{"formula": "Ni₂CoRu", "sg": "Imm2", "xc": "r²SCAN", "remark": "doubtful: it includes the strain energy of another functional's geometry", "formation energy [eV atom⁻¹]": 0.12}
{"formula": "TaCsAs₂O₈", "sg": "C2/m", "xc": "HSE06", "formation energy [eV atom⁻¹]": -1.94}
{"formula": "PtPdRh₆", "sg": "Cmmm", "xc": "MACE-MPA-0 (machine-learned potential)", "formation energy [eV atom⁻¹]": 0.02}
{"formula": "Cu₃Pt₄Co", "sg": "I4/mmm", "xc": "PET-OMat-S (machine-learned potential)", "formation energy [eV atom⁻¹]": -0.11}
{"formula": "TaY₂N₃O", "sg": "Immm", "xc": "HSE06", "formation energy [eV atom⁻¹]": -1.82}
{"formula": "rock-salt HgO", "sg": "Fm-3m", "case": "started as I4/mmm", "xc": "MACE-MPA-0 (machine-learned potential)", "formation energy [eV atom⁻¹]": -0.27, "observed": "HgO (Pnma): formation enthalpy -90.7 kJ/mol, or -0.47 eV/atom (298.15 K, red form)"}
{"formula": "BiHgBaK", "sg": "F-43m", "xc": "RPA@r2SCAN", "formation energy [eV atom⁻¹]": -0.72}
{"formula": "C₆H₅BrN₂", "sg": "P-1", "xc": "rVV10", "formation energy [eV atom⁻¹]": -0.10}